Simulation summary

An O substitutional on N (site 4 of 6) in ordered Hf0.5Ti0.5N in P3m1 (x_O = 16.7%) was studied in r²SCAN, where its density of states within about 0.4 eV of the Fermi energy equals 0.369 states/eV per atom.